Calculated properties

When Ge substituting for Ga (site 2 of 8) in Ga8P5As3 in P3m1 (1 in 24) is calculated with PBEsol (remark: doubtful), the net spin moment of the cell is 0.250 μB and the largest spin moment on one atom is 0.036 μB.
We ran r2SCAN+rVV10 on Sc2IrAl(110) in P4/mmm, No. 123 (11.6 Å thick film) and found that its work function is 4.13 eV.
When the point defect Ti_{Sn} in δ-AuSn (Ti doping level: 25%) is calculated with LDA+SOC, the density of states within about 0.4 eV of the Fermi level is 0.629 states/eV per atom.
We ran PBEsol on Ta3Mo3Si8 in Amm2, No. 38 and found that its formation energy is -0.48 eV per atom.
When a neutral Nb interstitial in Ti2TaNbC3 in R3m (28-atom cell) is calculated with WC (remark: doubtful: the cell, or its vacuum, may be too small for this result), the density of states within about 0.4 eV of the Fermi level is 0.407 states/eV per atom.
We ran PET-MAD-S 1.6 (machine-learned potential) on RbLiCuAs in P2_1/m, No. 11 and found that its formation energy is -0.51 eV per atom.
When VAu3 in P4/nmm, No. 129 is calculated with PBEsol, the elastic constant C33 is 191.6 GPa, the elastic constant C44 is 75.54 GPa and the Poisson's ratio (Hill average) is 0.410.
When Y2SnC(11-20) in R-3m, No. 166 (3.6 Å thick film) is calculated with LDA, the density of states within about 0.2 eV of the Fermi level is 0.435 states/eV per atom.
We ran HSE06+BSE on KCN5O2 in Cc, No. 9 and found that its binding energy of the lowest direct exciton is 3.776 eV and its energy of the lowest bright exciton is 2.790 eV.
We ran HSE06 on the (100) surface of BeCdSe2 in Pmn21 (11.7 Å film) and found that its electron affinity is 3.42 eV.
When Hf5TaW2C8 in P2/m is calculated with HISS+SOC, the theoretical band gap is 0.00 eV.
When Ti2TaMo3(110) in P4mm, No. 99 (6.7 Å thick film) is calculated with EAM (force field), the surface energy is 1.86 J/m².